DFT results

| Formula | System | Theory | Remark | Result |
|---|---|---|---|---|
| antipolar o-HfO2 (Pbca) with 6.25% of cation sites occupied by Ba and 6.25% by W | stress-free, one quasi-random Hf28Ba2W2O64 cell | r2SCAN+rVV10 | not checked against measurements | energy relative to the polar Pca21 phase -14.5 meV per formula unit |
| NH2 on clean anatase TiO2(001) | coverage 0.78 per nm², intact | r2SCAN+rVV10 | the real surface's reconstruction is left out; the surface is metastable, as it has a lower form; a bond of the surface opens | deformation energy of the surface 0.60 eV; deformation energy of the adsorbate 0.03 eV; interaction energy of the deformed adsorbate and surface -2.28 eV; nonlocal dispersion term of the adsorption energy -0.08 eV; zero-point energy change on adsorption 0.16 eV; highest harmonic wavenumber of the adsorbate 3594 cm-1 |